- trigonal calcium silicon nitride (P3_121, No. 152): r2SCAN theoretical density 3.28 g/cm^3, cohesive energy 5.52 eV per atom
- TlOH (R-3m): rev-vdW-DF2 theoretical density 6.82 g/cm^3, formation energy ΔEcp relative to the most competing phases 36 meV/atom; vs lab value: TlOH (phase not stated): density = 7.44 g/cm³ (298 K)
- rhombohedral CoMnS2 (R-3m, No. 166): r2SCAN theoretical density 4.63 g/cm^3, cohesive energy 4.15 eV per atom
- monoclinic RbTl4Cl5 (P2_1, No. 4), NM calculation: r²SCAN+rVV10 theoretical density 5.74 g/cm^3, cohesive energy 3.07 eV per atom
- L21 Pd2MnIn: r2SCAN theoretical density 9.80 g/cm^3, formation energy ΔEcp relative to the most competing phases -4 meV/atom, cohesive energy 4.02 eV per atom, N(EF) 0.41 per eV per atom
- monoclinic AgCuO2 (P2_1/c, No. 14): r2SCAN theoretical density 7.30 g/cm^3, cohesive energy 3.60 eV per atom
- orthorhombic RbCuNpS3 (Cmcm, No. 63): r2SCAN theoretical density 5.33 g/cm^3, cohesive energy 4.53 eV per atom
- AgHgSBr (P212121): r²SCAN+rVV10 theoretical density 6.72 g/cm^3, formation energy ΔEcp relative to the most competing phases 15 meV/atom, cohesive energy 2.46 eV per atom; vs lab value: AgHgSBr (orthorhombic): density = 6.59 g/cm³ (X-ray density)
- triclinic H3AsO4 (P1, No. 1), NM calculation: r²SCAN+rVV10 theoretical density 3.25 g/cm^3, cohesive energy 3.83 eV per atom
- monoclinic Cs2SnS2 (C2/m, No. 12): r2SCAN theoretical density 3.54 g/cm^3, formation energy ΔEcp relative to the most competing phases 62 meV/atom, cohesive energy 3.20 eV per atom
- monoclinic BeMnPN3 (Cc, No. 9): r²SCAN+rVV10 theoretical density 4.10 g/cm^3, cohesive energy 5.15 eV per atom
- Lu2CTe (R-3m): r2SCAN theoretical density 9.88 g/cm^3, formation energy ΔEcp relative to the most competing phases 12 meV/atom, cohesive energy 5.68 eV per atom, N(EF) 0.11 per eV per atom
- tetragonal La2RhIrGe2 (P-4m2, No. 115): r2SCAN theoretical density 9.00 g/cm^3, formation energy ΔEcp relative to the most competing phases 60 meV/atom, cohesive energy 5.60 eV per atom, N(EF) 0.50 per eV per atom
- monoclinic CrVMoO6 (C2/m, No. 12): r2SCAN theoretical density 5.31 g/cm^3, formation energy ΔEcp relative to the most competing phases 14 meV/atom, cohesive energy 5.80 eV per atom
- orthorhombic Ba(OH)2·H2O (Pmc2_1, No. 26): r²SCAN+rVV10 theoretical density 3.96 g/cm^3, formation energy ΔEcp relative to the most competing phases 2 meV/atom, cohesive energy 4.17 eV per atom; vs lab value: Ba(OH)2(H2O)1 (phase not stated): density = 3.74 g/cm³
- hexagonal MnScO3 (P6_3cm, No. 185): r²SCAN+U theoretical density 4.47 g/cm^3, formation energy ΔEcp relative to the most competing phases -17 meV/atom; vs lab value: density = 4.48 g/cm³ (hexagonal, LuMnO3 type, X-ray)
- Ti6Co8Ni8Si7 (Fm-3m): r2SCAN theoretical density 6.99 g/cm^3, cohesive energy 5.31 eV per atom, N(EF) 0.608 per eV per atom
- Ti2WC3 (Immm): r2SCAN theoretical density 8.63 g/cm^3, formation energy ΔEcp relative to the most competing phases 35 meV/atom, cohesive energy 7.40 eV per atom, N(EF) 0.28 per eV per atom
- tetragonal Ra3SiO5 (I4/mcm, No. 140): r2SCAN theoretical density 8.01 g/cm^3, formation energy ΔEcp relative to the most competing phases -3 meV/atom, cohesive energy 5.61 eV per atom
- rhombohedral Li3ZnInGe2 (R3m, No. 160): r²SCAN+rVV10 theoretical density 4.56 g/cm^3, formation energy ΔEcp relative to the most competing phases 70 meV/atom, cohesive energy 2.75 eV per atom, N(EF) 0.09 per eV per atom
- monoclinic beryllium dihydroxide (C2, No. 5): r²SCAN+rVV10 theoretical density 2.08 g/cm^3, formation energy ΔEcp relative to the most competing phases 45 meV/atom, cohesive energy 4.66 eV per atom; vs lab value: Be(OH)2 (P212121): density = 1.924 g/cm³, cohesive energy = 517.98 kcal/mol (single crystal, atomization enthalpy at 298.15 K)
- EuGa2Se4 (Cccm): r²SCAN+rVV10 theoretical density 5.57 g/cm^3, formation energy ΔEcp relative to the most competing phases -32 meV/atom, cohesive energy 3.95 eV per atom, N(EF) 0.05 per eV per atom; vs lab value: EuGa2Se4 (orthorhombic, Fddd): density = 5.48 g/cm³ (X-ray density)
- tetragonal LuIrIn5 (I4mm, No. 107), NM calculation: r2SCAN theoretical density 9.74 g/cm^3, cohesive energy 3.68 eV per atom, N(EF) 0.455 per eV per atom
- trigonal ZrTe3I2O18 (P-3, No. 147): r2SCAN theoretical density 5.88 g/cm^3, formation energy ΔEcp relative to the most competing phases 75 meV/atom, cohesive energy 3.70 eV per atom
- hexagonal LuPdAl (P-62m, No. 189): PBEsol theoretical density 9.20 g/cm^3, N(EF) 0.62 per eV per atom
- CdZnAs4 (F222): r2SCAN theoretical density 5.65 g/cm^3, cohesive energy 2.49 eV per atom
- cubic Cs2LiScBr6 (Fm-3m, No. 225): r²SCAN+rVV10 theoretical density 4.27 g/cm^3, formation energy ΔEcp relative to the most competing phases -12 meV/atom, cohesive energy 3.65 eV per atom
- hexagonal LaZnGa (P6_3mc, No. 186): r2SCAN theoretical density 6.55 g/cm^3, cohesive energy 3.37 eV per atom, N(EF) 0.087 per eV per atom
- Ba2ZrS4 (I4/mmm): PBE theoretical density 4.16 g/cm^3, formation energy ΔEcp relative to the most competing phases 1 meV/atom, cohesive energy 5.11 eV per atom
- rhombohedral NaMnInS3 (R3m, No. 160): r2SCAN theoretical density 3.78 g/cm^3, formation energy ΔEcp relative to the most competing phases 9 meV/atom, cohesive energy 3.70 eV per atom
- trigonal RbB2O3F (P3, No. 143): r2SCAN theoretical density 3.26 g/cm^3, cohesive energy 5.92 eV per atom
- monoclinic Li2TcI6 (C2/m, No. 12): r²SCAN+rVV10 theoretical density 4.87 g/cm^3, formation energy ΔEcp relative to the most competing phases 39 meV/atom, cohesive energy 2.75 eV per atom